Computed values

| Formula | Space group | Functional | Formation energy [eV/atom] |
|---|---|---|---|
| potassium pentafluorotellurate | Pnma | r²SCAN | -2.57 |
| CaIrPdSi₂ | I4̄m2 | r²SCAN | -0.88 |
| Hf₃Mo₂C₄ | C2/m | GGA-PBEsol | -0.70 |
| LaHCl | R3̄m | vdW-DF-cx | -1.52 |
| Li₂PbCl₆ | R3̄ | r2SCAN+rVV10 | -1.46 |
| thorium oxyselenide | P4/nmm | r2SCAN+rVV10 | -3.27 |
| TlAl₃P₂S₂ | I4̄m2 | rev-vdW-DF2 | -0.77 |
| La₂SeS₂ | Pnma | r²SCAN | -2.47 |
| dysprosium borate | P1̄ | r²SCAN | -3.36 |
| hafnium tungstate | P3̄m1 | rev-vdW-DF2 | -2.60 |
| indium tellurate | P312 | r2SCAN+rVV10 | -1.56 |
| TaS2Cl2 | C2/m | r2SCAN+rVV10 | -1.12 |
| La₂CuSi₂ | Cmcm | r²SCAN | -0.71 |
| TbNiZn | Cmcm | r²SCAN | -0.38 |
| SrSn | Cmcm | r²SCAN | -0.80 |
| SrCeCu2O4 | C2/c | r²SCAN | -2.33 |